Computed values

otherwise H-covered 4H-SiC(0001̄), reaction C2H4(g) → C2H4* (addition to dangling bonds; one C atom bonds to each site) at two neighbouring top atoms (bare C and bare C), surface supercell of 0.98 nm² by r²SCAN+rVV10 → length of the new C-C bond in the product (shorter of two) 1.57 Å, length of the new C-C bond in the product (longer of two) 1.57 Å